Fr2AgGaF6 (space group Fm-3m), Pb substituting for Ga, 1 in 4 by GGA-PBEsol (remark: doubtful: the moment doesn't fit the electron count, so bands are partly filled on this k-mesh) => calculated maximum gap around the Fermi energy 2.642 eV, calculated HOMO-LUMO gap 0.000 eV
KCN4HO5 (space group Cc) by r²SCAN => calculated maximum gap around the Fermi energy 3.234 eV, calculated HOMO-LUMO gap 3.234 eV